Simulation summary

DFT (PBEsol) run on Mg₃Pd₅AuZn₃ (Imm2, orthorhombic) finished: ρ_calc = 9.369 g/cm3, ⟨dNN⟩ = 2.675 Å, a-axis length = 4.085 Å, b = 12.19 Å, lattice parameter c = 7.106 Å, mean bond length at the Pd site for 12-fold coordination = 2.758 Å
DFT (r2SCAN) run on FeCo₅Ni₆ (Immm, orthorhombic) finished: ρ_calc = 9.069 g/cm3, ⟨dNN⟩ = 2.436 Å, a-axis length = 3.433 Å, b = 7.197 Å, lattice parameter c = 10.41 Å, mean bond length at the Co site for 12-fold coordination = 2.474 Å
hybrid DFT (HSE06) run on CsRbMgFeH₆ (P3m1, trigonal) finished: ρ_calc = 3.199 g/cm3, ⟨dNN⟩ = 1.949 Å, a-axis length = 6.173 Å, lattice parameter c = 4.791 Å, mean bond length at the Rb site for 9-fold coordination = 3.037 Å, mean bond length at the Cs site for 9-fold coordination = 3.107 Å
DFT (r2SCAN) run on Pt4ZnCd2Al (Fmm2) finished: ρ_calc = 14.52 g/cm3, ⟨dNN⟩ = 2.748 Å, mean bond length at the Zn site for 12-fold coordination = 2.836 Å, mean bond length at the Cd site for 12-fold coordination = 2.817 Å
DFT (r2SCAN) run on Hf₈Ti₄Os₃Ru (I4/mmm, tetragonal) finished: ρ_calc = 12.94 g/cm3, ⟨dNN⟩ = 2.839 Å, a-axis length = 6.445 Å, lattice parameter c = 14.16 Å, mean bond length at the Ru site for 8-fold coordination = 2.792 Å, mean bond length at the Os site for 8-fold coordination = 2.793 Å
DFT (PBEsol) run on Ta₃FeCo₇Sn (R3m, rhombohedral) finished: ρ_calc = 12.57 g/cm3, ⟨dNN⟩ = 2.461 Å, a-axis length = 4.748 Å, lattice parameter c = 22.92 Å, mean bond length at the Fe site for 6-fold coordination = 2.314 Å, mean bond length at the Co site for 6-fold coordination = 2.370 Å
DFT (PBEsol) run on ordered Ta₀.₇₅Nb₀.₂₅NiPt (Pmm2, orthorhombic) finished: ρ_calc = 16.05 g/cm3, ⟨dNN⟩ = 2.644 Å, a-axis length = 3.711 Å, b = 8.212 Å, lattice parameter c = 5.606 Å, mean bond length at the Nb site for 12-fold coordination = 2.707 Å
DFT (r2SCAN) run on Sr₁₂Ag₃Pt (R3̄, rhombohedral) finished: ρ_calc = 3.511 g/cm3, ⟨dNN⟩ = 3.094 Å, a-axis length = 7.649 Å, lattice parameter c = 43.96 Å, mean bond length at the Pt site for 6-fold coordination = 3.003 Å, mean bond length at the Ag site for 6-fold coordination = 3.175 Å
DFT (r2SCAN) run on La4AuZn2Al (C2/m) finished: ρ_calc = 7.020 g/cm3, ⟨dNN⟩ = 3.208 Å, a-axis length = 9.226 Å, b = 16.07 Å, lattice parameter c = 9.217 Å, conventional-cell β = 109.0 deg
DFT (r2SCAN) run on SrMgAl₃Si (P3m1, trigonal) finished: ρ_calc = 2.842 g/cm3, ⟨dNN⟩ = 2.808 Å, a-axis length = 4.567 Å, lattice parameter c = 7.145 Å, mean bond length at the Si site for 7-fold coordination = 2.806 Å, mean bond length at the Al site for 7-fold coordination = 2.790 Å
DFT (PBEsol) run on Li6Be3Si2Ge (Imm2) finished: ρ_calc = 2.289 g/cm3, ⟨dNN⟩ = 2.479 Å, a-axis length = 4.073 Å, b = 12.22 Å, lattice parameter c = 5.758 Å, mean bond length at the Si site for 8-fold coordination = 2.486 Å
DFT (r2SCAN) run on Zr4CoNiPt2 (Pm) finished: ρ_calc = 10.16 g/cm3, ⟨dNN⟩ = 2.661 Å, a-axis length = 5.374 Å, b = 4.220 Å, lattice parameter c = 6.290 Å, conventional-cell β = 90.20 deg